formula; system; method; remark; transition-state energy (relative to the separated reactants) [eV]; activation barrier (from the adsorbed state) [eV]; shift of the transition-state energy by the inhibitor (inhibited less uninhibited surface, each at its best site) [eV]; reaction energy (from the separated reactants to the adsorbed products) [eV]
OH-terminated amorphous SiO₂ (4.1 OH nm⁻²); "reaction O-H* + Ru(tmm)(CO)3 → O-Ru(CO)3(tmm·H)* (Ru(tmm)(CO)3 = tricarbonyl(trimethylenemethane)ruthenium) at a full inhibitor layer of trimethoxy(phenyl)silane (bound by SiPh(OMe)3 + H* → SiC8H11O2* + CH4O; 2.1 per nm²), 1.45 nm² of surface per supercell"; rev-vdW-DF2//r2SCAN+rVV10; "not checked against measurements; one patch of a glass that a learned potential made; the slab has a lower form"; 1.27; 1.85; 1.03; 0.29